Calculated properties

HSE gives Sc₄PbBaO₈ (Pm) a calculated band gap of 4.99 eV.

HSE06+D3(BJ) gives TaW₃S₂Se₄Te₂ (P3m1) (ordered P3m1 structure with 4% unlike-atom pairs) a calculated band gap of 0.00 eV.

HSE predicts that NiPdZn10 (Imm2) (+2.25% uniaxial strain along [010], other dimensions held) has a calculated band gap of 0.00 eV.

OFR2 gives SnCuAu₂ (Fm-3m) (under 4 GPa pressure) a calculated band gap of 0.00 eV.